G0W0 with spin-orbit coupling gives Ag2HgGeSe3S (Cm) a calculated band-gap energy of 0.73 eV.
PBEsol gives ZrTi$_2$Ge (Cmcm) a calculated band-gap energy of 0.00 eV.
r²SCAN predicts that SrLaMnNbO$_6$ (P2$_1$) has a calculated band-gap energy of 1.78 eV.
G0W0 with spin-orbit coupling gives aluminum monotelluride (R-3m) a calculated band-gap energy of 1.65 eV.
r²SCAN predicts that SrCuScSe3 (Cmcm) has a calculated band-gap energy of 0.94 eV.
HSE06 predicts that Ta$_2$S$_9$ (P-1) has a calculated band-gap energy of 1.75 eV.
HSE06 gives orthorhombic potassium niobium oxide a calculated band-gap energy of 3.33 eV.
HSE06 gives Ca$_4$ZrO$_6$ (R-3c) a calculated band-gap energy of 5.14 eV.
HSE06 gives Zn$_3$Al$_2$Te$_6$ (R3) a calculated band-gap energy of 2.46 eV.
HSE06 gives NaPdF3 (Pnma) a calculated band-gap energy of 3.85 eV.
HSE06 predicts that AgZnGaS3 (Cc) has a calculated band-gap energy of 2.29 eV.
r2SCAN+U predicts that NbV$_3$O$_8$ (Cm) has a calculated band-gap energy of 1.08 eV.